Calculations on trigonal Ge1 Si11 (P31m) with hybrid DFT (HSE06) yield a computed maximum bandgap in the neighbourhood of the Fermi energy of 0.963 eV and a computed gap between the highest occupied and lowest unoccupied levels of 0.963 eV.

With hybrid DFT (HSE06), we obtain for a neutral S monovacancy (next to 5 Pb and 1 Sn) in monoclinic Pb3 S4 Sn1 (P21/m) (supercell size: 32 atoms) a computed maximum bandgap in the neighbourhood of the Fermi energy of 0.754 eV and a computed gap between the highest occupied and lowest unoccupied levels of 0.754 eV.

With DFT (r2SCAN), we obtain for a Sc substitutional on Zr in trigonal Bi2 Fe1 Hf3 Zr3 (P31m) (1 in every 9 substituted) a density of states N(E) averaged over approximately EF ± 0.4 eV of 0.728 states/eV per atom.

With r2SCAN+D3(BJ), we obtain for monoclinic Al3 In3 S2 Te4 (Cm) a formation energy per atom of -0.53 eV atom⁻¹.

Calculations on monoclinic Al1 Co1 Cu2 (C2/m) with hybrid DFT (HSE06) yield a density of states N(E) averaged over approximately EF ± 0.2 eV of 0.267 states/eV per atom, a spin polarisation near the Fermi level of -15.15 % and a maximum atom-resolved spin moment of 1.854 μB.

Calculations on tetragonal Ca1 Ga4 Ti2(100) (I4/mmm) (film 3.4 angstroms in thickness) with hybrid DFT (HSE06) yield a computed band gap of 0.00 eV.

With DFT (r2SCAN), we obtain for Ca2MgCo2 (C2/m) (remark: doubtful: it relaxed to a cell whose proportions differ from the given one's by over 8%) a magnetization M of 0.53 μ_B/atom.

With hybrid DFT (HSE06), we obtain for a Mg substitutional on Zn in rhombohedral Cu1 Ga1 Y4 Zn2 (R-3m) (1 in every 8 substituted) a density of states N(E) averaged over approximately EF ± 0.4 eV of 0.630 states/eV per atom.

With DFT (r2SCAN), we obtain for a neutral Ni vacancy (site 5 of 7) in Cr2Ni13 (P-1) (30-atom cell) a mean outward relaxation of the nearest neighbours around the defect of -0.031 angstrom and a largest host-atom relaxation distance of 0.142 angstrom.

Calculations on monoclinic Hf1 In2 Ti1 Zr8 (C2/m) with DFT (r2SCAN) yield a formation energy per atom of -0.14 eV atom⁻¹.

With r2SCAN+SOC, we obtain for a neutral Ti antisite on the Ir site in tetragonal Ir1 Rh9 Ti2 (P4/mmm) (supercell size: 48 atoms) a density of states N(E) averaged over approximately EF ± 0.4 eV of 0.804 states/eV per atom.

Calculations on a neutral Se vacancy (site 6 of 6) in Sn3GeS2Se6 (P3m1) (36-atom cell, from the pure elements) with r2SCAN+D3(BJ) yield a formation enthalpy of 0.49 eV.